At the r²SCAN level, the Sr 3d core level of Sr2CuO3 (space group Immm) (reference: strontium, in space group 225) shows an electron binding energy with the valence band edge Ev taken as zero of 131.83 eV, a XPS chemical shift of -2.37 eV, a core-level shift in the initial-state approximation of -3.73 eV and a screening contribution to ΔEB of 1.35 eV.
According to HSE06 + spin-orbit coupling, SnAg2BaSeS3 (space group P1, #1) has a S (undoped, highest-σ direction, 600 K) of -289 uV/K, a S (undoped, highest-σ direction, 900 K) of -184 uV/K, a thermopower S at 600 K (undoped, direction of second-highest electrical conductivity) of 10 uV/K, a thermopower S at 900 K (undoped, direction of second-highest electrical conductivity) of 56 uV/K, a Seebeck coefficient α without doping (third most conductive axis, T = 600 K) of -287 uV/K and a Seebeck coefficient α without doping (third most conductive axis, T = 900 K) of -187 uV/K.
At the r²SCAN + spin-orbit coupling level, hole transport in SnSe3 (space group P21/m, #11) (remark: The undoped crystal's own electrons and holes change the coefficient by 10 μV/K or more up to 10²⁰ per cm³ at 300 K, up to 10²⁰ at 600 K and up to 10²¹ at 900 K, and the second set's often at heavier doping and lower temperature too. Those values hang on the overlap, and on giving electrons and holes the same relaxation time. r2SCAN can close a real gap. HSE06 gives these bands no gap) shows a highest power factor normalised by the relaxation time at room temperature of 3.1 ×10¹⁰ W/(m K² s), a highest power factor normalised by the relaxation time at 600 K of 8.3 ×10¹⁰ W/(m K² s) and a highest power factor normalised by the relaxation time at 900 K of 10 ×10¹⁰ W/(m K² s).
According to HSE06 + spin-orbit coupling, electrons in the conduction band of wurtzite aluminum antimonide (space group P63mc, #186) has a thermopower at room temperature for a doping level of 1e+18 cm⁻³ of -592 uV/K, a thermopower at room temperature for a doping level of 1e+19 cm⁻³ of -396 uV/K, a thermopower at room temperature for a doping level of 1e+20 cm⁻³ of -212 uV/K and a thermopower at room temperature for a doping level of 1e+21 cm⁻³ of -61 uV/K.